Calculated properties

## ordered Cd0.5Zn0.5O in Cm, -2% biaxial strain parallel to (001)
DFT (PBEsol) results
maximum distance from Zn to its first-shell neighbors: 1.996 Å
ε_⊥ (normal to the (001) plane): 2.941 %

## CdCoSe2 in Cm
DFT (PBEsol) results
theoretical density: 5.904 g/cm³
nearest-neighbor distance averaged over all atoms: 2.399 Å
a-axis length: 6.840 Å
unit-cell parameter b: 3.980 Å
lattice parameter c: 6.804 Å
conventional unit-cell parameter β: 90.09 °

## K3TaO8 in I-42m
DFT-LDA results
calculated minimum vertical band gap: 3.519 eV

## CaAgGe in P-62m, +1.5% biaxial strain parallel to (0001)
vdW-DF-C09 results
D(E) averaged from about 0.2 eV below to about 0.2 eV above E_F: 0.592 states/eV per atom
strain energy per atom: 3.773 meV atom⁻¹
⟨σ_∥⟩ (tension positive): 1.524 GPa

## FeBr2, 2D sheet, using the FeCl2 cell parameters
DFT-LDA results
magnetic moment per atom: 1.33 Bohr magnetons per atom

## Ca4PSbO in I4mm, -0.8% biaxial strain in the (001) plane
DFT (PBEsol) results
ε_⊥ (normal to the (001) plane): 0.477 %

## TaSbO5 in Pm, +3.6% [010] uniaxial strain
GW (G0W0@PBEsol) results
calculated band gap: 2.00 eV

## TiMoCo3Al3 in R-3m
DFT (PBEsol) results
calculated band gap: 0.00 eV

## Lu2ScAlO6 in I4/m
DFT (PBEsol) results
electron effective mass m*: 0.92 m_0

## ordered InSe0.5S0.5 in R3m
PBE+D3 results
hole effective mass m_h* harmonically averaged over directions: 0.200 m_0
Voigt–Reuss–Hill shear modulus: 15.48 GPa
Hill-averaged Young's modulus: 39.28 GPa
second-order elastic constant C11: 68.44 GPa
second-order elastic constant C12: 22.16 GPa

## Cd2SnSiO6 in R3, -1.2% biaxial strain parallel to (10-10)
DFT (PBEsol) results
mean atomic volume: 11.5 Å³/atom

## α-quartz-type GaAsO4 in P3121
DFT (PBEsol) results
enthalpy of formation: -1.54 eV/atom
lab value: formation enthalpy = -240.6 kcal/mol (298 K)

## Pb9Si7 in Cm
DFT (r2SCAN) results
enthalpy of formation: 0.38 eV/atom

## Sc2InAlO6 in R3
SevenNet-0 (machine-learned potential) results
K_0: 175 GPa

## MoW3S8 in Imm2, -3% biaxial strain in the (010) plane, other dimensions held
PBE+D3(BJ) results
nearest-neighbor distance averaged over all atoms: 2.386 Å
d_min(Mo–first shell): 2.381 Å
maximum distance from Mo to its first-shell neighbors: 2.385 Å

## Ba2FeTaO6 in Fm-3m
DFT (PBE) results
theoretical density: 7.362 g/cm³
nearest-neighbor distance averaged over all atoms: 2.196 Å
a-axis length: 8.183 Å
average Fe-site bond length (6 nearest neighbors): 2.078 Å